| crystal | symmetry | system | theory | remark | result |
|---|---|---|---|---|---|
| amorphous SiO2 with 4.1×10¹⁴ OH/cm² | - | WCl5 adsorbed on a full inhibitor layer of bis(dimethylamino)dimethylsilane (bound by SiMe2(NMe2)2 + H* → SiC4H12N* + C2H7N; 2.1 per nm²), less one molecule per cell,, cell footprint 1.45 nm² | transition-state theory on optB88-vdW//r2SCAN+rVV10 | not checked against measurements; a better pose may have been missed; one patch of a glass that a learned potential made; the reference layer relaxed to a lower form; the slab has a lower form; with estimated vibrations | Arrhenius activation energy for molecular desorption (400 °C) 0.94 eV; log10 of the molecular desorption rate constant in s⁻¹ at 250 °C 8.5; log10 of the molecular desorption rate constant in s⁻¹ at 400 °C 10.6; log10 of the molecular desorption rate constant in s⁻¹ at 550 °C 11.9 |
| N_O in low-density a-InGaZnO4 (4.75 g/cm³) | - | averaged across sites | HSE06 | a learned potential made the glass; not checked against measurements, and a related check on crystals missed; a single hole may be bound too weakly | effective U parameter (correlation energy) 0.47 eV |
| step in which adsorbed MoO2Br2 and adsorbed Zn react to give adsorbed MoO2Br and adsorbed ZnBr on Mo(110) | - | - | harmonic transition-state theory on rev-vdW-DF2 | this method missed its lab check on barriers; only an estimate, as no saddle converged | log10 k_fwd (s⁻¹ per site, unit coverages) at 200 °C -1.6; log10 k_fwd (s⁻¹ per site, unit coverages) at 300 °C 1.0; log10 k_fwd (s⁻¹ per site, unit coverages) at 400 °C 2.8; log10 of the backward rate constant in site⁻¹ s⁻¹ at 300 °C and unit coverages 4.3 |
| amorphous Ta2O5 with 4.7×10¹⁴ OH/cm² | - | MoCl5 adsorbed on a full inhibitor layer of acetic acid (bound by AcOH + OH* → C2H3O2* + H2O; 3.9 per nm²), less one molecule per cell,, cell footprint 1.27 nm² | optB88-vdW//r2SCAN+rVV10 | not checked against measurements; one patch of a glass that a learned potential made; the slab has a lower form | molecular E_ads, negative for exothermic adsorption -1.72 eV |
| MoSF → MoF + S (gas phase) | - | - | r2SCAN-D4//ωB97X-D3(BJ) | not checked against measurements | bond dissociation energy at 0 K 4.67 eV |
| amorphous HfO2 with 6.7×10¹⁴ OH/cm² | - | reaction MoO2Cl2 → MoO2Cl* + Cl* at a full inhibitor layer of butanethiol (bound by BuSH + OH* → C4H9S* + H2O; 3.3 per nm²), less one molecule per cell,, cell footprint 1.19 nm² | r2SCAN+rVV10 | not checked against measurements; from a constrained structure, not a true saddle; one patch of a glass that a learned potential made | apparent barrier (transition state vs. separated reactants) -1.05 eV; transition-state energy relative to the adsorbed state 0.14 eV; inhibitor-induced shift in transition-state energy (inhibited minus uninhibited surface, each at its best site) 0.69 eV |
| 4H-SiC | - | cobalt interstitial (Co_i), 4H polytype, charge +1, spin 1, about C3v symmetry, nucleus: C with 4 Si at 1.89 to 1.95 Å and 1 Co at 2.29 Å, 2.29 Å from the atom with the most spin, mean of 3 alike | PBEsol on HSE06 geometries | - | isotropic ¹³C hyperfine coupling constant 19.7 MHz; dipolar ¹³C hyperfine coupling constant T (A∥ = a_iso + 2T) 3.83 MHz; N↑ − N↓ in the atom's Voronoi cell 0.060 electrons |
| adsorbate-free Ir(111) surface | - | ordered monolayer of the thiol C12H26S (R-SH → RS* + ½ H2, R = dodecyl), surface density 3.93 molecules per nm², 1 in each cell | optB88-vdW on rev-vdW-DF2 geometries | not checked against measurements; noisy by about 0.05 eV | work function of the unfunctionalized surface 5.77 eV |
| clean (110)-oriented AlAs surface | - | reaction Te (adatom) + As (top layer) → Te (top layer) + As (adatom) (an adatom's exchange into the top layer), cell cross-section 1.36 nm² parallel to the surface | HSE06-D3(BJ)//r2SCAN+rVV10 | not checked against measurements | E_rxn 0.00 eV |
| interstitial H near the interface of HfO2 on In-terminated InP(001) | - | 0.1 Å into the amorphous HfO2 from interface 2, the lower cation-terminated (001) face of InP against HfO2, bonded to 1 O at charge +1, bonded to 1 O at charge -1, Fermi level at the VBM of InP, against H2 molecules | r2SCAN | one site in one model; the H stays a proton, with its electrons on the stack's own atoms; not checked against measurements | E_form(q = 0) 0.31 eV |
| gas-phase ion-pair formation e⁻ + dmbd → CH3C(CH2)C(CH2)2⁺ + H⁻ + e⁻ | - | parent molecule: 2,3-dimethyl-1,3-butadiene | B2GP-PLYP-D3(BJ)//ωB97X-D3(BJ) | not checked against measurements | thermodynamic energy threshold E_thr at 0 K 10.94 eV |
| bare TiN(100) surface | - | ordered monolayer of the alkyne C10H18 (R-C≡CH → RCC* + ½ H2, R = octyl), surface density 3.2 molecules per nm², 2 in each cell | rev-vdW-DF2 | this kind of calculation missed its lab check | z_max(molecules) − z_max(uncoated surface), excluding H atoms 8.8 Å |
| the gas-phase dissociative ionization e⁻ + CF3CH=CHCF3 → CF3CHCCF3⁺ + H + 2 e⁻ | - | parent molecule: (E)-1,1,1,4,4,4-hexafluoro-2-butene | CCSD(T)//ωB97X-D3(BJ) | - | thermodynamic energy threshold E_thr at 0 K 14.77 eV |
| XeF2 adsorbed on the hydroxylated monoclinic ZrO2 (-111) surface (4.5 bridging OH/nm²) | - | undissociated, 0.75 molecules/nm² | r2SCAN+rVV10 | at best metastable, as a reacted form is lower in r2SCAN+rVV10 | shortest bond from adsorbate F to surface Zr 2.36 Å; largest change in d(Xe–F) from the free to the adsorbed molecule 0.078 Å |
| free pair of neutral hafnium and gold atoms | - | lowest electronic state found, head-on collision, vs. center-of-mass energy | scalar-relativistic LDA | not checked against measurements | r_min at 300 eV 0.996 Å; r_min at 1000 eV 0.766 Å; r_min at 3000 eV 0.582 Å |
| elementary step SiClF2* + * → SiClF* + F* on TaSi2(10-12) with Si termination | - | - | harmonic transition-state theory on optB88-vdW//rev-vdW-DF2 | the same calculation in rev-vdW-DF2 missed its lab check on barriers | log₁₀ of the forward rate constant k_f (s⁻¹) at 200 °C 9.6; log₁₀ of the forward rate constant k_f (s⁻¹) at 300 °C 10.3; log₁₀ of the forward rate constant k_f (s⁻¹) at 400 °C 10.6 |
| anatase TiO2 | - | (001) film at +3% biaxial strain, space group P41212, the ideal anatase cell's axes a ≤ b, single domain at 0 K and fixed strain | PBEsol | the same calculation in r2SCAN+rVV10 missed its lab check | avg. static dielectric constant κ 84.8; out-of-plane static dielectric constant 49.7; static dielectric tensor component ε_aa 102; b-axis static dielectric constant 102; c-axis static κ 49.7 |
| Si(100)-(2×1) with H-Si-Si-H surface dimers | - | reaction Si-H* + SiMe3(OEt) → Si-SiMe3* + EtOH (ligand exchange on a hydrogen-ended surface), cell cross-section 1.18 nm² parallel to the surface | HSE06-D3(BJ)//r2SCAN+rVV10 | not checked against measurements | forward reaction barrier from the adsorbed state 1.86 eV; apparent activation energy (TS relative to the separated reactants) 1.34 eV; ΔE‡_rev (adsorbed products) 1.28 eV; energetic span δE, max(E_j − E_i) with state j after state i, desorption included 1.86 eV |
| wurtzite GaN with In on 33.3% of the cation sites | - | (0001) film at -2% biaxial strain, one quasi-random Ga32In16N48 cell | r2SCAN+rVV10 | - | density 6.707 g/cm^3; effective polar phonon frequency perpendicular to c 540 cm-1; effective polar phonon frequency parallel to c 517 cm-1 |
| vacancy-compensated Ge-doped GaN in the layered hexagonal phase, kept flat, with 6.25% Ge and 2.08% vacancies per cation site | - | zero external stress, random alloy modelled by one Ga44Ge3N48 SQS | r2SCAN+rVV10 | - | crystal volume per cation-sublattice site 22.13 Å3; c/a ratio 1.432 |
| aqueous [Hg(NH3)6]²⁺ | - | octahedral, singlet | B3LYP-D4/C-PCM with 12 explicit outer waters | - | average Hg–N(NH₃) bond distance 2.472 Å; n_HB donated to outer-shell waters 5; total number of HBs accepted from the outer solvating waters 0.00 |
| bare (0001) surface of α-Al2O3 | - | ordered monolayer of the sulfonic acid C10H5F17O3S (R-SO3H → RSO3* + H*, R = 1H,1H,2H,2H-perfluorodecyl, H* on a surface anion) | rev-vdW-DF2 | not checked against measurements; a small difference, which magnifies errors | reaction energy ΔE_r per molecule inserted into the monolayer (from 2.56 to 3.41 molecules/nm², negative if downhill) -3.2 eV |
| chlorine-modified β-Si3N4(10-10), obtained from the clean surface by replacing 4.5 N/nm² with 3 Cl apiece | - | simulation cell with a 1.32 nm² cross-section parallel to the surface | r2SCAN+rVV10 | a rebuilt layer, which a real surface needn't reach | mean Bader charge before the modification, lifted surface Si bonded to 2 Cl of the added atoms 3.14 e; mean Bader charge on the modified surface, lifted Si bonded to 2 added Cl 3.12 e; mean interatomic distance r(Si–N) in the unmodified structure for back bonds that remain intact when surface Si binds 2 added Cl and is lifted 1.699 Å; mean bond length after surface treatment for the retained back bonds to nitrogen of a lifted surface silicon atom binding 2 added Cl 1.746 Å |
| a shorted capacitor of wurtzite Al0.67Sc0.33N (0001) between Al(111) electrodes | - | 8 cation planes thick, ordered alloy with zigzag chains of the rarer cation, fcc Al strained to fit the film, abrupt single-domain model, with 2/3 N added for each outermost cation at its top interface, polarized away from the top interface | PBEsol on r2SCAN+rVV10 geometries | the same calculation in HSE06 missed its lab check; an electrode reconstructed | electron Schottky barrier height with polarization pointing away from the interface 0.72 eV; electron barrier Φ_e at the interface with positive bound polarization charge 0.78 eV; E_F − E_V at the interface that the polarisation points away from 2.08 eV; Schottky barrier for holes Φ_Bp (P toward the contact) 2.02 eV |
| gaseous CI | - | name: iodomethylidyne radical | CCSD(T)//ωB97X-D3(BJ) | not checked against measurements | IE_v 8.43 eV; VEA 1.42 eV; adiabatic electron affinity (EA_a) 1.70 eV; VDE (anion) 1.91 eV |
| free-standing (112) slab of tetragonal (P42/nmc) Hf0.5Zr0.5O2 with 8 cation layers | - | Miller indices referred to a 3.6 × 3.6 × 5.2 Å cell, alternating Hf and Zr planes, under +1.5% biaxial strain, clean surfaces | r2SCAN+rVV10 | not checked against measurements; it may have no barrier to the lower form; only metastable; the k-mesh can miss a band edge | mean electron affinity χ of the two faces, referenced to the bulk conduction band minimum 2.42 eV |
| free pair of neutral zirconium and technetium atoms | - | lowest electronic state found, head-on collision, vs. center-of-mass energy | scalar-relativistic MP2 | not checked against measurements | r_min at 100 eV 1.108 Å; r_min at 300 eV 0.902 Å; r_min at 1000 eV 0.666 Å |
| GeSi3 | P-4m2, no. 115 | sulfur replacing germanium (S_Ge), ordered alloy, chemical potentials referenced to the elemental phases | r2SCAN with HSE06 band edges | not checked against measurements | formation energy for E_F in the middle of the band gap 1.24 eV; ground-state defect charge for E_F − E_V = E_g/2 1 e |
| electron-impact ion-pair formation from gas-phase PtH2 giving PtH⁺ and H⁻ | - | - | ωB97M-V//ωB97X-D3(BJ) | not checked against measurements; unsure, as CCSD(T) disagrees; spin-contaminated | thermodynamic energy threshold E_thr at 0 K 11.41 eV |
| bare W(110) | - | Br atom (in Br4Hf; bonded to Hf, and to 3 W of the surface; one of 2 alike) of reacted HfBr4 (split into Br2Hf (on W) and 2 × Br (on W)), coverage 0.88 per nm² | r2SCAN ΔSCF on r2SCAN+rVV10 geometries | its lab check passed, but had no case like this; other products may be lower | Fermi-referenced Br 3d5/2 XPS binding energy calibrated to a single measured peak 69.98 eV |
| aqueous cleavage of the Si-N bond of Si(SiH3)(NH2)2-NHSiH3 (a cluster model of silicon-rich nitride) by OH⁻ | - | 3 additional explicit water molecules, 1 M etchant, associative mechanism | PBE0-D3(BJ)/SMD//B3LYP-D4 | this method missed its lab check; ωB97M-V's Si-N barriers are far below those from measured etch rates | ΔG‡ at 25 °C (maximum rise in G from the reactants or any prior minimum) 53.2 kJ/mol; log10 of the per-bond transition state theory rate in s⁻¹ at 25 °C in 1 M etchant 3.5 |
| CH3F(ads) → CH3(ads) + F(ads) on the Ru(0001) surface | - | - | RPBE//rev-vdW-DF2 | - | apparent activation energy relative to the gas-phase reactant 1.73 eV |